Calculated properties

Sn(PO4)F (Pnma, #62) by r²SCAN => formation energy -2.3 eV atom⁻¹